Computed values

Calculations on CHOH* on cod-precovered Ru(0001) (1.3 cod/nm²) (1.59 nm² cell, cod: 1,5-cyclooctadiene) with RPBE//rev-vdW-DF2 (remark: the same calculation in rev-vdW-DF2 missed its lab check on clean surfaces; an adsorbed state may be short-lived; the clean surface's cell may differ in width) yield a shift in adsorption energy vs. the clean surface (positive if weaker) of 0.18 eV.